Computed values

| Compound | Symmetry | Theory | Volume [A^3/atom] |
|---|---|---|---|
| GeRu6Si3W2 | I4mm | DFT-PBEsol | 13 |
| Nb5Ta4Ti | P4/mmm | PET-OMat-S (machine-learned potential) | 18 |
| CuO14S2Sc2Te2 | P-1 | DFT-PBEsol | 13 |
| AlCuNi | I4mm | MACE-MPA-0 (machine-learned potential) | 12 |
| Al3Mn | Fmmm | DFT-PBEsol | 14 |
| BaBiMg2Sb | Cm | DFT-HSE06 | 33 |
| Hf2N5TiZr2 | I4mm | DFT-PBEsol | 11 |
| Ag3Au2 | Immm | MACE-MPA-0 (machine-learned potential) | 18 |